Computed values

Calculations on Tl2HSBr (P21/m) with DFT (PBEsol) yield an electron effective mass of 0.28 mₑ.
With DFT-LDA, we obtain for CdZn2STe2 (P3m1) an electron effective mass of 0.07 mₑ.